1. amorphous SiO2 with 4.1 OH per nm², reaction O-H* + MoO2Br2 → O-MoO2Br* + HBr, 1.45 nm² cell, gas at 10 Pa: transition-state theory on HSE06-D3(BJ)//r²SCAN+rVV10 (remark: not checked against measurements; one patch of a glass that a learned potential made; the slab has a lower form) −k_B d ln k_des/d(1/T) of the gaseous product at 250 °C 0.32 eV, common logarithm of k_des in s⁻¹ for the volatile product at 250 °C 11.8
2. β-Si₃N₄(0001) surface terminated with 6.0 OH nm⁻² and 6.0 NH nm⁻², reaction Mo(cht)(CO)3 → Mo(cht)(CO)2* + CO (Mo(cht)(CO)3 = tricarbonyl(cycloheptatriene)molybdenum), 1.50 nm² periodic slab, gas held at 10 Pa: transition-state theory on r²SCAN+rVV10 (remark: not checked against measurements; the slab has a lower form) −k_B d ln k_des/d(1/T) of the gaseous product at 250 °C 0.09 eV, log10 of the prefactor of desorption of the gaseous product in s⁻¹ at 250 °C 13.6, common logarithm of k_des in s⁻¹ for the volatile product at 250 °C 12.7
3. amorphous HfO2 with 6.7 OH per nm², reaction O-H* + Hf(MeCp)2Me(OMe) → O-Hf(MeCp)2Me* + MeOH (Hf(MeCp)2Me(OMe) = methoxo(methyl)bis(methylcyclopentadienyl)hafnium), 1.19 nm² cell, gas at 10 Pa: transition-state theory on HSE06-D3(BJ)//r²SCAN+rVV10 (remark: not checked against measurements; one patch of a glass that a learned potential made) −k_B d ln k_des/d(1/T) of the gaseous product at 250 °C 0.54 eV, common logarithm of k_des in s⁻¹ for the volatile product at 250 °C 10.5